Compound  Symmetry  Case  Theory  Volume [Å³/atom]
AlHf₄N₄  I4/m, #87  at 4 GPa  GAM  12.2
BaSrZn₂SiAl  P3m1, #156  -  DFT-PBEsol  25.9
YScCu₂Te₄  P2/m, #10  -  optPBE-vdW  28.0
AgCuBi2Se4  I-4  at 4 GPa  PBEsol+U  27.0
CsLuSSe  R3m, #160  -  DFT (LDA)  27.3
GaAlS₂Se  Cm, #8  -  r2SCAN+D3(BJ)  22.5
Sr2WO5  C2/c  -  hybrid DFT (HSE06)  14.7
CdI2-type hafnium(IV) sulfide  -  at 1 GPa  PET-OMat-S+D3(BJ) (machine-learned potential)  21.0
ZnGe₂  Fm3̄m, #225  -  hybrid DFT (HSE06)  19.5
LuPdCuSn  F4̄3m, #216  -  DFT-PBEsol  17.5
ZrNb3Pd4Ga4  Cm  -  PET-OMat-S (machine-learned potential)  16.3
MgTi2C  R-3m  -  MS0  15.4
Ga₃P₂Sb  I4̄m2, #119  at 1.5 GPa  N12  22.0
MgZn₂C₃N₆  C2/m, #12  -  DFT (r2SCAN)  10.7
SrPbHf₂O₆  Imm2, #44  -2% uniaxial strain along [001]  DFT-PBEsol  13.5
Mg₄Sn₃GeSb₈  P1, #1  -  SOGGA  33.3